Calculated properties

[harmonic transition-state theory on RPBE//rev-vdW-DF2] reaction acac* → CH3C(O)CHC(CH2)O* + H* on Si-terminated MnP-type RhSi(011) (axes b < a < c), acac: acetylacetonate: log10 of the forward rate constant in s⁻¹ (200 °C) = 9.7, log10 of the forward rate constant in s⁻¹ (300 °C) = 10.4, log10 of the forward rate constant in s⁻¹ (400 °C) = 10.9, log10 of the backward rate constant in s⁻¹ (300 °C, per site at unit coverages) = 6.4